Calculated properties

## α-cristobalite SiO2(101) with 4.9 single silanols per nm², O atom (in CHO2Ru; bonded to C and Ru; accepting an H bond from O; one of 2 alike) of the adsorbed product of the step O-Ru(C5H5)* + HCOOH → O-Ru(O2CH)* + CpH (earlier: RuCp2 binds at O-H and loses Cp as CpH), coverage 0.61 per nm²
PBEsol ΔSCF on r2SCAN+rVV10 geometries results
remark: not checked against measurements; the product may have lower forms
O 1s XPS chemical shift referenced to the O atom bonded to C in the free HCOOH molecule: -0.57 eV

## amorphous oxide with a metal composition of In:Ga:Zn = 1:2:1, O atom (neighbours Ga at 1.79 Å (which has 4 O), Ga at 1.92 Å (4 O), In at 2.10 Å (6 O); 3.71 Å from the defect) at an O vacancy holding one H (charge -1; as H on metal; the missing O was bonded to 1 In and 2 Ga; nearest metals Ga at 1.9 Å, Ga at 1.9 Å, Zn at 3.0 Å, Ga at 3.1 Å and Ga at 3.2 Å)
LAK ΔSCF on r2SCAN geometries results
remark: not checked against measurements; a learned potential made the glass; it may ionize in a larger cell; metals trap two of the electrons, and in HSE06 such forms are almost never as stable as charge +1; includes a lasting rearrangement of the glass; without the cell's charged background, about 0.2 eV higher per unit of positive charge
O 1s binding energy relative to the average for oxygen in the defect-free film: -0.46 eV